DFT results

| Compound | Case | Functional | Remark | Result |
|---|---|---|---|---|
| Ru(EtCp)(dmpd) adsorbed on Ru(10-15) precovered with 5.9 NH per nm² | 1.69 nm² cell, dmpd: 2,4-dimethylpentadienyl | rev-vdW-DF2 | the layer rearranges into a higher form than its reference, and a lower one may exist; the search may have missed a lower arrangement of the layer | minimum Ru(ads)-Ru(surf) bond distance 2.48 Å; smallest bond length between C of the adsorbate and Ru of the surface 2.15 Å; smallest bond length between H of the adsorbate and Ru of the surface 1.95 Å; largest C-C bond length inside the adsorbate 1.54 Å; longest Ru-C bond length in the adsorbate 2.26 Å; C–H bond distance in the adsorbate 1.17 Å |
| Ru(CO)5 adsorbed on Al-terminated RuAl(100) precovered with 22.3 Ru per nm² | surface cell area 1.61 nm² | rev-vdW-DF2 | the program warned about an electronic state; an adsorbed state may be short-lived; it may split as it lands; the search may have missed a lower arrangement of the layer | minimum Ru(ads)-Ru(surf) bond distance 2.82 Å; smallest bond length between C of the adsorbate and Ru of the surface 2.06 Å; longest Ru-C bond length in the adsorbate 2.09 Å; longest C-O bond length in the adsorbate 1.18 Å |